We ran DFT-LDA on AsPSiZn (space group I2₁2₁2₁) and found that its ZnSiP₂–ZnSiAs₂ mixing energy (I4̄2d endmembers as reference) is 7.540 meV/atom.